First-principles data

According to DFT (PBEsol), the Ta (bcc)/Cu (fcc) heterojunction with (110)/(111) interface planes (energetically best of 3 small realizations, bottom/top, coincidence cell of 10:14 surface cells, strained by ≤ 1.6%, close-packed directions 9° apart, ≈25% of atoms swapped at random between the two planes in contact) (remark: the same calculation in r2SCAN missed its lab check; the mixing is imposed, and needn't be stable) has an adhesion energy of Cu on Ta, including the unmixing energy of 3.13 J m-2. At the DFT (PBEsol) level, an Ti-terminated rock-salt TiN(111) barrier layer of 7 atomic planes between bcc W(110) leads (bottom-up layer order, 10:9:10 surface-cell ratio, up to 1.3% applied strain, close-packed rows parallel) (remark: the same calculation in r2SCAN missed its lab check; an idealized interface) shows a thermodynamic work of adhesion, upper tungsten on TiN of 5.56 J m-2. At the DFT (PBEsol) level, the fcc Cu(111) / Al-terminated Cmmm Al2Ti(001) junction (listed from the bottom up, matched at 18:4 surface cells, strained by up to 2.5%, each crystal's close-packed rows turned from the last one's by 2°) (remark: the same calculation in r2SCAN missed its lab check; an idealized interface) shows a W_adh, Al2Ti on Cu of 3.07 J m-2. According to RPBE, the fcc Cu(111) / Hf-terminated CuAl2-type Hf2Si(110) junction (sequence from the lowest layer up, 13:3 near-coincidence of surface cells, strains within 0.9%, 11° rotation between one crystal's close-packed rows and the next's) (remark: the same calculation in r2SCAN missed its lab check; an idealized interface) has a W_adh, Hf2Si on Cu of 2.42 J m-2. At the DFT (r2SCAN) level, the Mo-terminated A15 Mo3Si(001) / 7 atomic planes of N-terminated rock-salt TiN(111) / Mo-terminated A15 Mo3Si(001) junction (bottom-up layer order, 3:10:3 surface-cell ratio, up to 3.9% applied strain, close-packed rows parallel) (remark: this method missed its lab check; an idealized interface; a lower structure may exist) shows an adhesion work between TiN and the top Mo3Si of 3.71 J m-2. According to RPBE, the bcc Mo(110) / C2/m CuAl(010) junction (listed from the bottom up, matched at 19:2 surface cells, strained by up to 0.6%, each crystal's close-packed rows turned from the last one's by 2°) (remark: the same calculation in r2SCAN missed its lab check; an idealized interface) has a W_adh, CuAl on Mo of 2.98 J m-2. At the RPBE level, the rock-salt TiC(001) / bcc W(110) junction (sequence from the lowest layer up, 5:7 near-coincidence of surface cells, strains within 1.8%, 9° rotation between one crystal's close-packed rows and the next's) (remark: the same calculation in r2SCAN missed its lab check; an idealized interface) shows a work of adhesion of W on TiC of 3.18 J m-2. At the DFT (r2SCAN) level, the fcc Ir(111)/TiN(111)/fcc Ir(111) junction with 15 atomic layers of N-terminated rock-salt TiN (stack listed bottom to top, 16:13:16 surface unit cells, maximum strain 0.5%, twist between close-packed rows of successive crystals 14° then 14°, leads twinned) (remark: this method missed its lab check; an idealized interface; a lower structure may exist) shows a work of adhesion of the interface between the lower Ir and the TiN layer of 1.82 J m-2 and a thermodynamic work of adhesion, upper iridium on TiN of 1.84 J m-2.